Simulation summary

I2 Li1 O8 V1 [#14]
functional: r2SCAN
mean Li Bader volume: 3.0 Å³
mean V Bader volume: 6.6 Å³
mean I Bader volume: 15.6 Å³
mean O Bader volume: 14.4 Å³

O12 Th1 V4 [#142]
functional: r2SCAN
mean Th Bader volume: 17.1 Å³
mean V Bader volume: 7.9 Å³
mean O Bader volume: 18.3 Å³

Ti5AuGa4 [P4/mmm]
functional: r2SCAN
mean Ti Bader volume: 11.8 Å³
mean Au Bader volume: 21.6 Å³
mean Ga Bader volume: 19.2 Å³

F7 Kr1 Sb1 [#14]
functional: r2SCAN+rVV10
mean Sb Bader volume: 8.3 Å³
mean Kr Bader volume: 22.8 Å³
mean F Bader volume: 15.5 Å³